formula & space group & case & functional & remark & result \\
\hline
argutite (GeO2) & - & Cd_Ge, in its lowest form at each charge & HSE06 & the supercell may bias an open shell's anisotropy; not checked against measurements & lowest principal value of the elastic dipole (positive if it expands the crystal) (charge -1, Fermi level at the valence band top) 14.1 eV; middle principal value of the elastic dipole (positive if it expands the crystal) (charge -1, Fermi level at the valence band top) 23.1 eV; highest principal value of the elastic dipole (positive if it expands the crystal) (charge -1, Fermi level at the valence band top) 26.9 eV \\
monoclinic ZrO2 & P21/c & Nb_Zr-Cl_O associate, charge -1, spin 1/2, on the O site with 3 Zr at a mean 2.09 Å, about C1 symmetry, nucleus: Zr with 7 O at 2.06 to 2.30 Å, 3.4 Å from the atom with the most spin & PBEsol on HSE06 geometries & - & net spin on the atom (in its Voronoi cell) 0.006 electrons \\
transfer of the cyclic CCHCHCHCH ligand from adsorbed Ir(cyclo[CCHCHCHCH])(CH2CHCHCH2) to the Ir(111) surface, giving Ir(CH2CHCHCH2)* and cyclo[CCHCHCHCH]* & - & - & harmonic transition-state theory on RPBE//rev-vdW-DF2 & an adsorbate's ring lies on the surface, and has nearly left its metal; the saddle has no imaginary mode on a rigid slab & log10 of the forward rate constant in s⁻¹ (200 °C) 3.2; log10 of the forward rate constant in s⁻¹ (300 °C) 5.0; log10 of the forward rate constant in s⁻¹ (400 °C) 6.3 \\
beta-Si3N4 & P63/m & Ti_Si-P_Si associate, charge 0, spin 1/2, about C1 symmetry, nucleus: Ti with 4 N at 1.91 to 1.98 Å, part of the defect and with the most spin & r2SCAN on HSE06 geometries & transition-metal guests' couplings missed their lab check; much of the isotropic part may be the PAW potential's error; the orbital term is left out, and may be large; in a test radical the isotropic part was over 25% off the all-electron value & isotropic ⁴⁷Ti hyperfine coupling a 15.4 MHz \\
Al2O3 (amorphous, clean surface) & - & etch step (*Cl)(*O)(*OH)2AlCl2 → the surface without it + AlCl3(g) (AlCl3 leaving; once the site has reacted with 3 HCl), at the Al that starts bonded to O at 1.87, O at 1.94, O at 1.99, Cl at 2.25, Cl at 2.35 and Cl at 2.43 Å, whose 1.94 Å bond breaks, whose 1.87 Å bond breaks, whose 1.99 Å bond breaks, 1.11 nm² cell & HSE06-D3(BJ)//r2SCAN+rVV10 & not checked against measurements; a higher saddle may lie on the way; it's only for a move to another site; one patch of a glass that a learned potential made; the saddle covers only part of the step; the saddle may be that of another motion & activation barrier (from an intermediate) 0.93 eV; reverse barrier (from an intermediate) 0.53 eV; overall barrier (largest rise from any state to a later one, desorption included) 3.15 eV \\
bare Co(0001) & - & reaction NMe2* + H* → HNMe2 (ligand's removal by adsorbed hydrogen; following HNMe2 → NMe2* + H*), 0.84 nm² cell & r2SCAN+rVV10 & - & H-N distance at the transition state (a bond that the reaction forms) 1.51 Å; H-Co distance at the transition state (a bond that the reaction breaks, shortest of 3) 1.54 Å; H-Co distance at the transition state (a bond that the reaction breaks, longest of 3) 3.32 Å; N-Co distance at the transition state (a bond that the reaction breaks, shorter of two) 2.11 Å; N-Co distance at the transition state (a bond that the reaction breaks, longer of two) 3.79 Å; lower bound on the transition state's imaginary frequency 1154 cm-1 \\
H-terminated Si(100)-(2×1) (one H per dimer atom) & - & etch step (*Si)2(*SiH)SiH + H2O2(g) → (*Si)(*SiH)SiH(OH) + *Si(OH) (H2O2 breaking the Si-Si back bond; biaxially strained by +2%), 1.23 nm² cell & HSE06-D3(BJ)//r2SCAN+rVV10 & its k-points omit Γ, so the gap may be too wide & calculated gap of the thin slab with its surface states (before the step) 2.08 eV; highest occupied level of the slab (before the step, relative to vacuum) -5.67 eV; lowest unoccupied level of the slab (before the step, relative to vacuum) -3.59 eV; calculated gap of the thin slab with its surface states (after the step, with any gaseous product gone) 2.24 eV; highest occupied level of the slab (after the step, with any gaseous product gone, relative to vacuum) -5.47 eV; lowest unoccupied level of the slab (after the step, with any gaseous product gone, relative to vacuum) -3.23 eV \\
amorphous indium gallium zinc oxide with an atomic ratio of In:Ga:Zn = 5:1:6 & - & Zn atom (bonded to 4 O; 3.01 Å from the defect) at an O vacancy holding one H (charge -1; as H on metal; the missing O was bonded to 1 In and 2 Zn; nearest metals Zn at 1.9 Å, Zn at 2.0 Å, In at 2.4 Å, In at 2.7 Å and Zn at 2.8 Å) & r²SCAN & such values missed their lab check; a learned potential made the glass; metals trap two of the electrons, and in HSE06 such forms are almost never as stable as charge +1 & quadrupole coupling C_Q of ⁶⁷Zn 27.6 MHz; field-gradient asymmetry η 0.23 \\